Simulation summary

amorphous multicomponent oxide with In, Ga and Zn cations in a mole ratio of 3:1:1, O atom (bonded to 1 In, 1 Ga and 1 Zn; to 1 In, 1 Ga and 2 Zn without the defect; 3.98 Å from the defect) at interstitial H (charge -1; as a hydroxyl; nearest metals Zn at 2.3 Å, Zn at 2.4 Å, Ga at 2.5 Å, Ga at 2.6 Å and In at 2.6 Å) by HSE06 on r²SCAN geometries (remark: such values missed their lab check; a learned potential made the glass; it may ionize in a larger cell; metals trap two of the electrons, and in HSE06 such forms are almost never as stable as charge +1) → ¹⁷O NMR quadrupolar coupling parameter C_Q 3.84 MHz
amorphous multicomponent oxide with In, Ga and Zn cations in a mole ratio of 2:1:1, O atom (bonded to 1 In, 1 Ga and 2 Zn; to 1 In, 1 Ga and 1 Zn without the defect; 3.23 Å from the defect) at an O vacancy holding one H (charge -1; as H on metal; the missing O was bonded to 1 In, 1 Ga and 1 Zn; nearest metals Zn at 1.9 Å, In at 2.2 Å, Ga at 2.4 Å, Ga at 3.0 Å and Ga at 3.4 Å) by DFT (r2SCAN) (remark: such values missed their lab check; a learned potential made the glass; metals trap two of the electrons, and in HSE06 such forms are almost never as stable as charge +1; includes a lasting rearrangement of the glass) → ¹⁷O NMR quadrupolar coupling parameter C_Q 3.84 MHz, electric field gradient asymmetry parameter 0.34
gallium zinc oxide (amorphous, 1 Ga per 5 Zn), O atom (bonded to 3 Zn; 3.39 Å from the defect) at an O vacancy holding two H (charge 0; as two H on metals; the missing O was bonded to 4 Zn; nearest metals Zn at 1.7 Å, Zn at 1.8 Å, Zn at 2.8 Å, Zn at 2.9 Å and Zn at 3.7 Å) by LAK on r²SCAN geometries (remark: such values missed their lab check; a learned potential made the glass) → ¹⁷O NMR quadrupolar coupling parameter C_Q 2.33 MHz
a-InGaZnO4 model prepared by cooling at 270 K/ps, O atom (bonded to 1 In and 3 Zn; 3.31 Å from the defect) at an O vacancy (charge 0; the missing O was bonded to 2 In and 1 Ga; nearest metals Ga at 1.7 Å, In at 2.0 Å, In at 2.5 Å, Zn at 2.9 Å and In at 3.0 Å) by HSE06 on r²SCAN geometries (remark: such values missed their lab check; a learned potential made the glass) → ¹⁷O NMR quadrupolar coupling parameter C_Q 2.04 MHz
amorphous multicomponent oxide with In, Ga and Zn cations in a mole ratio of 2:2:1, O atom (bonded to 2 In, 1 Ga and 1 Zn at 1.96 to 2.19 Å), defect-free, quenched sample 5 by HSE06 on r²SCAN geometries (remark: such values missed their lab check; a learned potential made the glass) → ¹⁷O NMR quadrupolar coupling parameter C_Q 4.75 MHz
amorphous In-Ga-Zn oxide (In:Ga:Zn = 5:1:3), O atom (bonded to 2 In and 1 Ga; to 2 In, 1 Ga and 1 Zn without the defect; 3.02 Å from the defect) at interstitial H (charge +1; as a hydroxyl; nearest metals Zn at 2.6 Å, In at 2.8 Å, Zn at 2.8 Å, In at 2.9 Å and Ga at 3.0 Å) by DFT (r2SCAN) (remark: such values missed their lab check; a learned potential made the glass; includes a lasting rearrangement of the glass) → ¹⁷O NMR quadrupolar coupling parameter C_Q 3.26 MHz, electric field gradient asymmetry parameter 0.16
amorphous multicomponent oxide with In, Ga and Zn cations in a mole ratio of 3:1:2, O atom (bonded to 2 In and 2 Zn; 3.62 Å from the defect) at an O vacancy (charge 0; the missing O was bonded to 2 In, 1 Ga and 1 Zn; nearest metals In at 1.5 Å, In at 1.7 Å, Ga at 2.3 Å, Zn at 2.9 Å and Ga at 3.4 Å) by LAK on r²SCAN geometries (remark: such values missed their lab check; a learned potential made the glass; includes a lasting rearrangement of the glass) → ¹⁷O NMR quadrupolar coupling parameter C_Q 2.48 MHz
amorphous multicomponent oxide with In, Ga and Zn cations in a mole ratio of 1:1:4, O atom (bonded to 2 In and 1 Zn; 2.56 Å from the defect) at an O vacancy holding one H (charge -1; as H on metal; the missing O was bonded to 1 In, 1 Ga and 1 Zn; nearest metals Ga at 2.0 Å, In at 2.1 Å, Zn at 2.4 Å, In at 3.2 Å and Zn at 3.5 Å) by HSE06 on r²SCAN geometries (remark: such values missed their lab check; a learned potential made the glass; it may ionize in a larger cell; metals trap two of the electrons, and in HSE06 such forms are almost never as stable as charge +1) → ¹⁷O NMR quadrupolar coupling parameter C_Q 4.52 MHz
amorphous multicomponent oxide with In, Ga and Zn cations in a mole ratio of 4:1:1, O atom (bonded to 3 In and 1 Zn; 3.10 Å from the defect) at interstitial H (charge -1; as H on metal; nearest metals In at 1.9 Å, In at 2.2 Å, In at 2.5 Å, In at 2.6 Å and Zn at 3.2 Å) by LAK on r²SCAN geometries (remark: such values missed their lab check; a learned potential made the glass; usually not the lowest form at this charge; includes a lasting rearrangement of the glass; the sign means little, as η is near 1) → ¹⁷O NMR quadrupolar coupling parameter C_Q 1.73 MHz
amorphous multicomponent oxide with In, Ga and Zn cations in a mole ratio of 2:3:1, O atom (bonded to 3 In and 1 Ga at 2.00 to 2.26 Å), defect-free, quenched sample 1 by r²SCAN with semicore states (remark: such values missed their lab check; a learned potential made the glass) → ¹⁷O NMR quadrupolar coupling parameter C_Q -3.81 MHz
amorphous In-Zn oxide (In:Zn = 1:5), O atom (bonded to 3 In; 2.28 Å from the defect) at interstitial H (charge -1; as H on metal; nearest metals Zn at 1.7 Å, Zn at 1.7 Å, In at 2.7 Å, In at 3.0 Å and Zn at 3.0 Å) by HSE06 on r²SCAN geometries (remark: such values missed their lab check; a learned potential made the glass; usually not the lowest form at this charge) → ¹⁷O NMR quadrupolar coupling parameter C_Q 4.60 MHz
amorphous In2O3 (a-In2O3), O atom (bonded to 4 In at 2.11 to 2.19 Å), defect-free, quenched sample 4 by HSE06 on r²SCAN geometries (remark: such values missed their lab check; a learned potential made the glass) → ¹⁷O NMR quadrupolar coupling parameter C_Q -1.22 MHz